Computed values

r2SCAN predicts that Sc₃Cu₂Ge₄ [C2/m, monoclinic] has an optical dielectric constant (real part, 633 nm) of 7.2 and an imaginary part of the dielectric function at 633 nm of 22.
r2SCAN gives Y3Ir5B2 [P4/mbm] an optical dielectric constant (real part, 633 nm) of -0.95 and an imaginary part of the dielectric function at 633 nm of 24.
r2SCAN predicts that NiRh₂Ir [I4/mmm, tetragonal] has an optical dielectric constant (real part, 633 nm) of -32 and an imaginary part of the dielectric function at 633 nm of 39.
r2SCAN gives RhPdP [F-43m] an optical dielectric constant (real part, 633 nm) of -5.0 and an imaginary part of the dielectric function at 633 nm of 19.